rev-vdW-DF2 predicts that the surface reaction MoF6* + SiCl3* → MoF5* + SiCl3F* on the mixed Mo/Si-terminated (110) surface of tetragonal MoSi2 (remark: DFT didn't follow the whole path) has a molybdenum-fluorine distance in the activated complex (bond being broken) of 2.09 Å, a TS F···Si distance (bond formation) of 3.39 Å, a ν_imag of the transition state (magnitude, slab frozen) of 28 cm⁻¹, a net charge on the adsorbate at the saddle point (Bader partitioning) of -1.67 e and a ΔE_ZPE‡ for the forward reaction of 0.00 eV.

HSE06 on r²SCAN geometries predicts that Ge on Si's site at the perfect screw dislocation in Si (space group Fd-3m) (Burgers vector 1/2⟨110⟩, line along ⟨110⟩, core structure: glide set, reconstructed with a double period, one defect per 15.4 Å of line) (remark: the same calculation in r2SCAN missed its lab check) has a defect–dislocation interaction energy at defect charge q = 0, with attraction counted as positive of 0.06 eV.

rev-vdW-DF2 gives atomic I on H-precovered (19.2 nm⁻²) Al-terminated θ-CuAl2(001) (cell cross-section 1.46 nm^2) (remark: the layer rearranges into a higher form than its reference, and a lower one may exist) a Bader charge on the adsorbate (net) of -0.61 e, a ΔΦ_ads of -0.39 eV and a highest harmonic vibrational frequency of the adsorbate of 119 cm⁻¹.

r²SCAN-D4/SMD//B3LYP-D4 gives Sn–N bond scission by HF(aq) in the SnF3-NHSn(OH)3 cluster model of an oxidized Sn nitride surface (3 additional explicit water molecules, 1 M etchant, pathway in which the metal first binds the incoming group) (remark: this method missed its lab check; the change with temperature is unreliable; rough, as its top isn't a saddle; the metal has fewer neighbors than in many solids, so may react far more easily than its film; the metal may hold too few waters; ωB97M-V's barriers on metals are below measured ones; forms with a further bridge, which can be much lower, were left out) a log10 k (Eyring, per bond, k in s⁻¹, 80 °C, 1 M etchant) of -1.9.